With ωB97X-D3(BJ), we obtain for gaseous InMe3(SMe2)⁺ (doublet, cation of: (dimethyl sulfide)trimethylindium) a vibrational zero-point energy of 4.981 eV.